Q: What does DFT (PBEsol) give for ordered Ge0.25Si0.75O2 [Cmmm]?
A: The hole eff. mass (directional harmonic avg.) is 1.237 m_0.

Q: What does PBE+D3(BJ) give for gallium(II) sulfide (GaS) [R3m] (+3.6% uniaxial strain along [0001], other dimensions held)?
A: The hole eff. mass (directional harmonic avg.) is 0.497 m_0, the strain energy per atom is 2.139 meV/atom and the σ (uniaxial, tension positive) is 0.996 GPa.

Task: estimate the r2SCAN+rVV10 result for PbGe3Se4 [Pm] (+3% biaxial strain in the (001) plane, other dimensions held).
Answer: hole eff. mass (directional harmonic avg.) 0.720 m_0, strain energy per atom 11.24 meV/atom and average in-plane normal stress (+ tensile, − compressive) 2.364 GPa

Task: estimate the r2SCAN meta-GGA result for cubic perovskite cesium magnesium fluoride (-1.5% uniaxial strain along [111]).
Answer: hole eff. mass (directional harmonic avg.) 1.252 m_0

Task: estimate the PW91 result for CaTi4P6O24 [R-3] (remark: doubtful).
Answer: hole eff. mass (directional harmonic avg.) 5.958 m_0

Task: estimate the DFT (PBEsol) result for GaAlAsSb [P3m1] (remark: doubtful: the gap is so narrow that the bands may be inverted).
Answer: hole eff. mass (directional harmonic avg.) 0.131 m_0

Q: What does DFT (PBE) give for ordered ZnS0.5Se0.5 [P3m1]?
A: The hole eff. mass (directional harmonic avg.) is 0.357 m_0.

Q: What does revPBE give for ordered Zr0.25Ti0.75O2 [Cm] (-3% biaxial strain in the (100) plane, other dimensions held) (remark: doubtful)?
A: The hole eff. mass (directional harmonic avg.) is 2.453 m_0.

Task: estimate the DFT-LDA result for HgPNI2 [Amm2] (remark: doubtful).
Answer: hole eff. mass (directional harmonic avg.) 0.731 m_0

Q: What does PBEsol+D3(BJ) give for silica (SiO2) [C2/c] (-4.5% uniaxial strain along [010]) (remark: doubtful)?
A: The hole eff. mass (directional harmonic avg.) is 3.346 m_0.

Task: estimate the DFT (PBEsol) result for ordered Mg3P0.5As1.5 [R-3m].
Answer: hole eff. mass (directional harmonic avg.) 0.478 m_0

Q: What does GFN1-xTB (tight binding) give for Mo4Se3S5 [Cm] (-3.6% biaxial strain in the (100) plane, other dimensions held) (remark: doubtful: it relaxed to a cell whose proportions differ from the given one's by over 8%)?
A: The hole eff. mass (directional harmonic avg.) is 1.351 m_0, the strain energy per atom is 28.49 meV/atom and the average in-plane normal stress (+ tensile, − compressive) is -7.244 GPa.

Task: estimate the PBE+U result for zirconium germanate (ZrGeO4) [I-4m2] (remark: doubtful).
Answer: hole eff. mass (directional harmonic avg.) 6.022 m_0

Task: estimate the DFT (PBEsol) result for HfZrTiO6 [P3m1].
Answer: hole eff. mass (directional harmonic avg.) 0.704 m_0

Task: estimate the GLLB-SC result for vacancy-ordered double perovskite rubidium hexabromoplatinate (remark: doubtful).
Answer: hole eff. mass (directional harmonic avg.) 1.525 m_0

Task: estimate the DFT (PBEsol) result for LuBiAl2O6 [R3] (+1.2% biaxial strain in the (0001) plane).
Answer: hole eff. mass (directional harmonic avg.) 1.552 m_0

Q: What does DFT (PBE) give for Na2PtO6 [R-3] (at 6 GPa) (remark: doubtful)?
A: The hole eff. mass (directional harmonic avg.) is 2.261 m_0.

Q: What does DFT (PBEsol) give for InAlO3 [R3m] (remark: doubtful)?
A: The hole eff. mass (directional harmonic avg.) is 1.512 m_0.

Q: What does r2SCAN+rVV10 give for LaLuAl2O6 [I-42m] (-1% uniaxial strain along [110])?
A: The hole eff. mass (directional harmonic avg.) is 1.106 m_0.

Task: estimate the DFT-LDA result for MoWTe4 [P-6m2] (remark: doubtful).
Answer: hole eff. mass (directional harmonic avg.) 0.546 m_0

Task: estimate the GLLB-SC result for Y2PF3 [Cmmm] (at 4 GPa).
Answer: hole eff. mass (directional harmonic avg.) 3.181 m_0

Task: estimate the DFT (PBE) result for MgCu2TiTe4 [I-4] (remark: doubtful).
Answer: hole eff. mass (directional harmonic avg.) 0.839 m_0

Q: What does DFT (PBEsol) give for Ti2Si3C5 [P3m1] (+1% uniaxial strain along [0001]) (remark: doubtful)?
A: The hole eff. mass (directional harmonic avg.) is 0.824 m_0.

Task: estimate the DFT (PBE) result for Ca2ZrTiO6 [Amm2] (remark: doubtful).
Answer: hole eff. mass (directional harmonic avg.) 1.694 m_0